First-principles data

| Formula | Space group | System | Method | Longitudinal modulus, as AMSET was given it [GPa] |
|---|---|---|---|---|
| monoclinic Sr3Al2As4 | No. 15 | - | strained cells' stresses (r2SCAN+rVV10) | 92 |
| orthorhombic Ca2BiO2(AsO4) | No. 36 | - | strained cells' stresses (r2SCAN) | 114 |
| ZnAlPSe | Pca21 | temperature: 900, bands: hse06, carriers: holes, doping: 19 | strained cells' stresses (r2SCAN+rVV10) | 129 |
| LaCoN3 | C2/m | - | strained cells' stresses (r2SCAN) | 111 |
| Cd4GeSe6 | Cc | - | strained cells' stresses (r2SCAN) | 57 |
| AgInTeSe | Cc | temperature: 300, bands: hse06, carriers: holes, doping: 19 | strained cells' stresses (r2SCAN+rVV10) | 66 |
| tetragonal AgCuHgSiTe4 | No. 82 | - | strained cells' stresses (r2SCAN) | 73 |
| tetragonal AgHg2AlSe4 | No. 121 | - | strained cells' stresses (r2SCAN+rVV10) | 75 |
| Co2Si-type distrontium germanide | - | - | strained cells' stresses (r2SCAN) | 54 |
| orthorhombic ordered Hg0.25Cd0.75S | No. 31 | - | strained cells' stresses (r2SCAN) | 81 |
| cubic BaZrO3 | Pm-3m | - | strained cells' stresses (r2SCAN) | 298 |
| Bi4Te5S | R-3m | temperature: 600, bands: hse06, carriers: holes, doping: 19 | strained cells' stresses (r2SCAN+rVV10) | 52 |
| tetragonal ordered MgTe0.8S0.2 | No. 82 | temperature: 600, bands: hse06, carriers: electrons, doping: 19 | strained cells' stresses (r2SCAN+rVV10) | 61 |
| orthorhombic SrAl2SiO3N2 | No. 19 | - | strained cells' stresses (r2SCAN) | 218 |
| triclinic LaVN3 | No. 1 | - | strained cells' stresses (r2SCAN) | 223 |
| MgSnN2 | Pna21 | - | strained cells' stresses (r2SCAN) | 221 |